DFT results

Langmuir–Hinshelwood step N(CH3)2* + NH3* → HN(CH3)2* + NH2* on Mo(321) by harmonic transition-state theory on r2SCAN+rVV10//rev-vdW-DF2 (remark: the same calculation in rev-vdW-DF2 missed its lab check on barriers) -> log10 of the forward rate constant in s⁻¹ (200 °C, per site at unit coverages) 4.2, log10 of the forward rate constant in s⁻¹ (300 °C, per site at unit coverages) 5.5, log10 of the forward rate constant in s⁻¹ (400 °C, per site at unit coverages) 6.4, log10 of the backward rate constant in s⁻¹ (300 °C, per site at unit coverages) 5.1
the reaction BO* → B* + O* on Ru(10-15) by harmonic transition-state theory on optB88-vdW//rev-vdW-DF2 (remark: the same calculation in rev-vdW-DF2 missed its lab check on barriers; the barrier may be too low, as DFT didn't follow the whole path) -> log10 of the forward rate constant in s⁻¹ (200 °C) -4.8, log10 of the forward rate constant in s⁻¹ (300 °C) -1.8, log10 of the forward rate constant in s⁻¹ (400 °C) 0.4, log10 of the backward rate constant in s⁻¹ (300 °C, per site at unit coverages) 3.3